RPBE + defect scattering theory run on CaSi (calcium monosilicide) [Cmcm], interstitial O atom (remark: not checked against measurements) finished: isotropic average of the dilute-limit defect resistivity per at.% = 28.6 μΩ cm per at.%
ωB97X-D3(BJ) run on gas-phase reaction MoO2Cl2 + C6H5OH → MoO(OC6H5)(OH)Cl2, second reactant: a molecular model of a phenolic hydroxyl; surface modeled: an oxidised carbon mask, or a resist finished: Hirshfeld atomic charge q(Mo) in the product = 0.90 e
r2SCAN+rVV10 run on GaMe3 adsorbed on bare anatase TiO2(101), coverage 0.86 per nm², intact finished: net charge of the adsorbed species by Bader partitioning = 0.02 e, adsorption-induced vacuum level shift = 0.11 eV
ωB97M-V/SMD//B3LYP-D4 with no outer waters run on [ZrCl(OH)₃(H₂O)₂](aq), distorted octahedral coordination, spin singlet finished: Wiberg bond index (WBI) between Zr and Cl = 0.60, minimum Zr–OH Wiberg bond order = 0.82, Zr–OH Wiberg bond order (highest value) = 0.91, Zr–OH2 Wiberg bond index = 0.28
scalar-relativistic MP2 run on N + Ru system (two neutral atoms in free space), lowest-energy electronic solution found, vs. two non-interacting atoms (remark: not checked against measurements) finished: interaction energy at a separation of 0.45 Å = 847.5 eV, interaction energy at a separation of 0.5 Å = 629.4 eV, interaction energy at a separation of 0.6 Å = 352.0 eV, interaction energy at a separation of 0.7 Å = 191.4 eV, interaction energy at a separation of 0.8 Å = 102.2 eV, interaction energy at a separation of 0.9 Å = 53.50 eV
r²SCAN run on amorphous In-Zn oxide (In:Zn = 1:1), O atom (bonded to 3 In and 1 Zn; 2.55 Å from the defect) at interstitial H (charge -1; as H on metal; nearest metals Zn at 1.7 Å, In at 1.8 Å, Zn at 2.5 Å, In at 2.8 Å and Zn at 3.3 Å) (remark: not checked against measurements; a learned potential made the glass; usually not the lowest form at this charge; without the cell's charged background, about 0.2 eV higher per unit of positive charge; with the core hole its sign may differ) finished: initial-state O 1s core-level binding energy shift relative to the O average in the defect-free film = -0.65 eV, defect-induced initial-state shift in the O 1s binding energy of the same atom = -0.14 eV
PBEsol run on (2×1) Si(001) with H termination everywhere else, band of the umbrella of SiH3 bonded to Ge (one mode per cell) at the reacting site after the step SiH3CH3(g) → SiH3* + CH3* (at the two atoms of one dimer (bare Ge and bare Ge)), supercell cross-section 2.4 nm² (remark: the product may have lower forms) finished: harm. freq. = 801 cm^-1
CCSD(T)//ωB97X-D3(BJ) run on separation of gas-phase P(OH) into neutral P and OH fragments (remark: not checked against measurements) finished: ΔE_diss(0 K) = 3.63 eV
r2SCAN ΔSCF on r2SCAN+rVV10 geometries run on α-cristobalite SiO₂(101) surface with 4.9 single silanol groups per nm², Si atom (in C5H13OSi; bonded to O and 2 C, and to O of the surface) of the adsorbed product of the step O-SiMe2(NMe2)* + iPrOH → O-SiMe2(OiPr)* + HNMe2 (earlier: SiMe2(NMe2)2 binds at O-H and loses NMe2 as HNMe2), 0.61 nm⁻² coverage (remark: its lab check passed, but had no case like this; the product may have lower forms) finished: Si 2p3/2 binding energy (referenced to the vacuum level of the adsorbate-free surface, calibrated to one measured line) = 107.56 eV, XPS chemical shift of Si 2p3/2 from the substrate component = -1.08 eV, initial-state component of the Si 2p3/2 binding energy shift with respect to the substrate line = -0.91 eV, ΔBE_final(Si 2p3/2) vs. substrate peak = -0.17 eV
r²SCAN run on non-crystalline InGaZnO₄, Ga atom (bonded to 5 O at 1.83 to 2.08 Å), quenched structure 4, no defects (remark: such values missed their lab check; a learned potential made the glass) finished: nuclear quadrupole coupling constant C_Q of ⁷¹Ga = 15.3 MHz, EFG tensor asymmetry = 0.61
r2SCAN+rVV10 run on a free-standing (201) film of 7 cation layers cut from antipolar orthorhombic (Pbca) HfO2, indexed on a 10.0 × 5.2 × 5.0 Å cell, bare (remark: not checked against measurements) finished: diagonal component of the surface stress tensor along the 5.21 Å cell edge (tension positive) = -1.24 N/m, in-plane surface stress normal to the 5.21 Å lattice vector (positive = tensile) = 7.97 N/m, magnitude of the surface shear stress along the 5.21 Å cell edge = 0.54 N/m
r2SCAN+rVV10//rev-vdW-DF2 run on dissociation of adsorbed cyclo[CH(SiH₃)CHCHCHCH] into cyclo[CH(SiH₂)CHCHCHCH]* and H* on Co/Si-terminated CoSi(100) (remark: the same calculation in rev-vdW-DF2 missed its lab check; the barrier may be too low, as DFT didn't follow the whole path; it probably has a faster way to split; the slab's lower magnetic state isn't used) finished: activation energy from the adsorbed reactant = 0.18 eV, TS energy vs. gas-phase reactant = -2.24 eV
r²SCAN run on Cl-for-Ni substitution at the Σ5 (210)[001] symmetric tilt grain boundary in NiAl of CsCl type, substitutional at a Ni site 0.8 Å from the GB plane, one solute per 0.73 nm² (remark: not checked against measurements) finished: segregation energy relative to a substitutional site in bulk NiAl (negative = favorable segregation) = -1.43 eV
HSE06 on r2SCAN geometries run on amorphous In-Ga-Zn oxide (In:Ga:Zn = 1:1:2), Zn atom (bonded to 4 O; 3.61 Å from the defect) at interstitial H (charge +1; as a hydroxyl; nearest metals Ga at 2.3 Å, Zn at 2.4 Å, Zn at 2.5 Å, Zn at 2.6 Å and In at 3.1 Å) (remark: such values missed their lab check; a learned potential made the glass) finished: ⁶⁷Zn quadrupole coupling constant (C_Q) = 15.9 MHz
rev-vdW-DF2//r2SCAN+rVV10 run on Ge(001)-2x1:H, reaction BCl3(g) + H* → BCl2* + HCl(g) (exchange with a surface group; the two bonds swap partners) at a surface Ge atom, periodic surface cell, 2.56 nm² (remark: not checked against measurements) finished: activation energy with respect to the adsorbed reactant = 1.30 eV, ETS relative to separated reactants = 1.01 eV, Eb,rev referenced to the adsorbed products = 0.70 eV, energetic span δE, max(Ej − Ei) with state j after state i, desorption included = 1.30 eV
PBEsol run on dysprosium-doped GaN, hexagonal BN-like polymorph with planarity enforced, 16.7% cation-site doping, stress-free, Ga₄₀Dy₈N₄₈ SQS supercell, one configuration (remark: not checked against measurements) finished: E − Ewz = 339.0 meV per formula unit